Simulation summary

Formula, Space group, System, Functional, Remark, Result
α-cristobalite SiO2(101) with 4.9 single silanols per nm², -, "band of the bend of OH bonded to Si (the higher in wavenumber of 2 such; one mode per cell) at the reacting site after the step O-H* + SiMe3(NEt2) → O-SiMe2(NEt2)* + CH4, 1.6 nm² cell", r²SCAN+rVV10, such values missed their lab check in r2SCAN+rVV10; the product may have lower forms, harmonic frequency 1268 cm^-1
amorphous In-Ga-Zn oxide (In:Ga:Zn = 2:1:3), -, "Zn atom (bonded to 5 O; 2.41 Å from the defect) at interstitial H (charge +1; as a hydroxyl; nearest metals Zn at 2.2 Å, Zn at 2.4 Å, Zn at 2.4 Å, Zn at 2.5 Å and Zn at 3.2 Å)", LAK on r²SCAN geometries, such values missed their lab check; a learned potential made the glass; includes a lasting rearrangement of the glass, ⁶⁷Zn NQCC (C_Q) -20.8 MHz
benzotriazole adsorbed on bare monoclinic HfO2(-111), -, "coverage 0.76 per nm², intact", RPBE-D3//r²SCAN+rVV10, "at best metastable, as a reacted form is lower in r2SCAN+rVV10", adsorption energy E_ads (negative = exothermic) -1.34 eV
Ge₄SeS₃, P1̄, "point defect Crᵢ, an ordered alloy", DD-RSH-CAM, a lower state may be missing; a less sure level; less sure for a partly filled d or f shell; this method missed its lab check, E(2+/+) - E_VBM 0.76 eV; E_CBM - E(2+/+) 0.81 eV
β-Si₃N₄(0001) slab terminated by 6.0 NH₂ and 6.0 NH per square nanometer of surface, -, "C atom (in C4H13N2Si; bonded to 3 H and C; one of 2 alike) of the adsorbed product of the step N-SiH2(NEt2)* + NH2 → N-SiH(NH2)(NEt2)* + H (earlier: SiH2(NEt2)2 binds at N-H and loses NEt2 as HNEt2), coverage 0.67 per nm²", PBEsol ΔSCF on r²SCAN+rVV10 geometries, "its lab check passed, but had no case like this; the product may have lower forms", "C 1s BE (vs. E_vac of the adsorbate-free surface, one-point calibration to experiment) 289.23 eV"
gas-phase oxidative addition Rh(hfac)(CO) + CH₃OH -> RhH(CH₃O)(hfac)(CO) (hfac = hexafluoroacetylacetonate), -, hfac: hexafluoroacetylacetonate, transition-state theory with Eckart tunneling on PBE0-D3(BJ)//ωB97X-D3(BJ), the same calculation in ωB97M-V missed its lab check on rates; may be far slower at low pressure, log₁₀ of the rate coefficient in cm³ molecule⁻¹ s⁻¹ at 100 °C in the high-pressure limit -16.2; log₁₀ of the rate coefficient in cm³ molecule⁻¹ s⁻¹ at 200 °C in the high-pressure limit -16.0; log₁₀ of the rate coefficient in cm³ molecule⁻¹ s⁻¹ at 300 °C in the high-pressure limit -15.7; log₁₀ of the rate coefficient in cm³ molecule⁻¹ s⁻¹ at 400 °C in the high-pressure limit -15.5
In-Ga-O in the amorphous phase (In:Ga at. ratio 1:2), -, "O atom (neighbours Ga at 1.80 Å (which has 4 O), In at 2.09 Å (5 O), In at 2.17 Å (6 O); 2.52 Å from the defect) at an O vacancy holding one H (charge -1; as H on metal; the missing O was bonded to 1 In and 3 Ga; nearest metals Ga at 1.4 Å, Ga at 2.0 Å, Ga at 2.3 Å, In at 3.1 Å and Ga at 3.3 Å)", DFT-r2SCAN, "not checked against measurements; a learned potential made the glass; metals trap two of the electrons, and in HSE06 such forms are almost never as stable as charge +1; without the cell's charged background, about 0.2 eV higher per unit of positive charge; with the core hole its sign may differ", "initial-state O 1s core-level binding energy shift relative to the O average in the defect-free film -0.85 eV; O 1s binding energy shift without final-state effects, relative to the same atom in the absence of the defect -1.70 eV"
near-interfacial H_i defect in a heterostructure of a-Al₂O₃ on bixbyite In₂O₃(001), -, "0.9 Å into the bixbyite In2O3 from interface 1, bonded to 1 O at charge +1, bonded to 1 Al + 1 In at charge -1", HISS, one site in one model; one charge is only metastable; includes a wider rearrangement of the stack; its depth differs with its charge; the same calculation in HSE06 missed its lab check, ε(+1/0) relative to the valence band maximum of bixbyite In₂O₃ 7.29 eV; ε(+1/-1) relative to the valence band maximum of bixbyite In₂O₃ 4.79 eV
"initially bare tetragonal SrTiO3(001), SrO-ended, after replacing 2.5 O per nm² by S", -, "reaction O(surface) + H2S(g) → S(surface) + H2O(g), 1.21 nm² cell", r²SCAN+rVV10, not checked against measurements, "coverage-averaged reaction energy, 0 → this coverage -1.12 eV; average reaction energy from 0.8 per nm² to this coverage -1.00 eV"
Ga-Zn-O in the amorphous phase (Ga:Zn at. ratio 5:1), -, "Ga atom (bonded to 4 O at 1.80 to 1.88 Å), defect-free, quenched sample 8", DFT-r2SCAN, such values missed their lab check; a learned potential made the glass, ⁷¹Ga quadrupole coupling C_Q (eQV_zz/h) 21.0 MHz; asymmetry parameter η of the electric field gradient tensor 0.51
Ga-Zn-O in the amorphous phase (Ga:Zn at. ratio 2:1), -, "O atom (bonded to 3 Ga; 3.11 Å from the defect) at an O vacancy (charge 0; the missing O was bonded to 2 Ga and 2 Zn; nearest metals Zn at 2.1 Å, Ga at 2.2 Å, Ga at 2.2 Å, Zn at 2.3 Å and Ga at 3.5 Å)", LAK on r²SCAN geometries, "such values missed their lab check; a learned potential made the glass; the sign means little, as η is near 1", NQCC C_Q for ¹⁷O 3.77 MHz
clean InN(10-10), -, "reaction Zn(C2H5)2(g) → ZnC2H5* + C2H5* (dissociative adsorption; ZnC2H5 goes to the N atom and C2H5 to the In atom) at two bonded surface atoms (bare In and bare N), 1.61 nm² cell", HSE06-D3(BJ)//r²SCAN+rVV10, not checked against measurements, "adsorption energy prior to reaction, negative for binding -1.86 eV; reaction energy relative to the separated reactants -2.83 eV"
hafnon (hafnium silicate), -, "P_Si–Al_Si center, charge +1, spin 1/2, about Cs symmetry, nucleus: O with 1 Si at 1.63 Å and 2 Hf at 2.12 to 2.27 Å, 2.81 Å from the atom with the most spin, mean of 2 alike", PBEsol on HSE06 geometries, -, isotropic ¹⁷O HFCC -2.11 MHz; anisotropic ¹⁷O hyperfine coupling constant b (A∥ = a + 2b) -5.33 MHz; C_Q(¹⁷O) -2.38 MHz; integrated spin magnetization in the atom's Voronoi volume 0.032 electrons
"Si(100)-(2×1), with one H on each dimer atom, then modified (H replaced by I: 5.1 per nm²)", -, "recoil ejection of SiI from the surface, kick along the outward normal to the group SiI as a whole, which has 3 Si-Si bonds to the surface and whose Si lies 2.35 Å below the highest atom, 1.18 nm² cell at 0 K, one trajectory after a recoil of 28.13 eV", r²SCAN molecular dynamics, -, potential energy change at 66.31 fs 7.65 eV; potential energy change at 76.52 fs 8.29 eV; potential energy change at 127.59 fs 9.11 eV; potential energy change at 142.76 fs 9.12 eV
gaseous Si(NHMe), -, name: (methylamido)silicon, binary-encounter-Bethe (BEB) theory on G0W0 levels//ωB97X-D3(BJ), not checked against measurements, total EI cross section (50 eV) 9.53 Å²; total EI cross section (70 eV) 9.65 Å²; total EI cross section (100 eV) 9.06 Å²; total EI cross section (200 eV) 6.87 Å²; total EI cross section (500 eV) 3.90 Å²; total EI cross section (1000 eV) 2.33 Å²
aqueous cleavage of the Si-O bond of Si(OH)3-OC(O)CH3 (a cluster model of deposited SiO2) by HF with H3O⁺, -, "3 further explicit waters, etchant at 1 mol/L, its parts already together, associative path", ωB97M-V/SMD//B3LYP-D4, this method missed its lab check, "electronic energy change on forming the reactant complex from the isolated reactants -44.1 kJ mol⁻¹; TS1 electronic energy relative to infinitely separated reactants (Si-F bond forming, H transferring) -24.3 kJ mol⁻¹; ΔE_elec of the intermediate (adduct) vs. separated reactants -81.0 kJ mol⁻¹; electronic energy of TS2 (Si-O bond cleavage) relative to the separated reactants -65.2 kJ mol⁻¹; ΔE_elec of the product complex vs. separated reactants -92.7 kJ mol⁻¹"